Calculated properties

HSE predicts that titanium dichloride (Fm-3m, No. 225) has a maximum local spin moment of 1.616 μB.